D88 pentatitanium trisilicide, Na$_\text{Ti}$ center (15-fold site), substitution level 1/20 by r2SCAN+SOC → energy of substitution 2.92 eV